r2SCAN+rVV10 gives a loss peak (mostly the O-H stretch of hydrogen-bonded OH bonded to two Hf) in the infrared difference spectrum (after less before, reacting groups only, field normal to the surface, 20 cm-1 line width) of the step O-H* + O-HfCl3* → (O)2HfCl2* + HCl (earlier: HfCl4 binds at O-H and loses Cl as HCl) on a-HfO<sub>2</sub> surface at a coverage of 6.7 OH/nm² (slab model with a cell area of 1.2 nm²) (remark: not checked against measurements; one small patch, and a learned potential made the glass; the product may have lower forms) an I<sub>IR</sub> lost per cell (one line of equal height) of 300 km/mol.